compound, symmetry, functional, ΔHf [eV per atom], lab value
AgAl₄O₇, C2/m, DFT-r2SCAN, -2.7, -
NaCuSe, P6₃/mmc, DFT-r2SCAN, -0.7, -
NaHf₂TaN₄, P6₃/mmc, DFT-r2SCAN, -1.6, -
OsTeS, P2₁3, r2SCAN+rVV10, -0.3, -
LaUSe₂, R3̄m, DFT-r2SCAN, -1.8, -
Hf₃CuBe₅, P6̄2m, DFT-r2SCAN, -0.2, -
K2NiF4-type CaNdAlO₄, I4mm, DFT-HSE06, -3.3, -
KBaSnTaO₆, F4̄3m, DFT-HSE06, -2.5, -
YGeO, P4/nmm, DFT-r2SCAN, -2.3, -
HfZr₂Cl₆, Cm, r2SCAN+rVV10, -2.0, -
HgSc7N7, P4/mmm, DFT-r2SCAN, -1.9, -
KAgS, Cmcm, r2SCAN+rVV10, -0.8, -
HfCoGa, P6̄2m, DFT-r2SCAN, -0.5, -
G-phase Zr₆Pd₁₆Si₇, -, DFT-r2SCAN, -0.8, -
Hf₂Si, I4/mcm, DFT-r2SCAN, -0.8, formation enthalpy = -190 kJ/mol (298 K)
BaSr₂AgCdS₃F₃, P4̄m2, DFT-r2SCAN, -2.6, -
Cs₂WO₄, Cmcm, r2SCAN+rVV10, -2.3, -
Zr₅Si₄, Pnma, DFT-r2SCAN, -0.9, "Zr5Si4 (P41212): formation enthalpy = -195.3 kcal/mol, or -0.941 eV/atom (298 K)"
Fe₂RuRh₃Sn₂, Pn3̄m, DFT-r2SCAN, -0.3, -
Gd₃Ga₅O₁₂, Ia3̄d, DFT-r2SCAN, -2.8, -
Li4Sr2CaGe2N6, Cm, DFT-r2SCAN, -0.7, -
wurtzite MgSe, P6₃mc, HSE06+D3, -1.4, "MgSe (rocksalt, Fm-3m): formation enthalpy = -272.3 kJ/mol, or -1.411 eV/atom (298 K)"
CoTa₃S₆, P6₃22, DFT-r2SCAN, -1.2, -
PdTe, R3̄m, rev-vdW-DF2, -0.2, "PdTe (kotulskite, P63/mmc): formation enthalpy = -37.7 kJ/mol (298.15 K)"
Zn₂Ga₂O₅, R3m, DFT-r2SCAN, -1.8, -
CaLa₂Al₃O₉, P3̄c1, DFT-r2SCAN, -3.4, -
MgBeSe₂, I4̄2d, DFT-HSE06, -1.1, -
SrThPd₆, P4/mmm, DFT-r2SCAN, -0.7, -
Ba₂Sc₁₂Pd₁₀CuSb₁₂S₂, Pmm2, DFT-r2SCAN, -1.2, -
Ni16Pt15AuGe7Si24B, P1, DFT-r2SCAN, -0.5, -
Ir₂CuP₂Cl, I4/mmm, DFT-r2SCAN, -0.5, -
ordered WTe₁.₅Se₀.₅, Pmn2₁, r2SCAN+rVV10, -0.2, -